Calculated properties

Formula  System  Theory  Remark  Fermi level, counted upwards from the conduction band minimum, at which the ion takes two electrons and parts into a neutral O vacancy and a distant ion (charge +1) [eV]
F_O in a-InGaZnO4 (cooling rate 3 K/ps)  O site originally coordinated by Ga (1.82 Å), Zn (1.91 Å) and In (2.07 Å)  DD-PBE0  a learned potential made the glass; not checked against measurements; one site in one model  0.18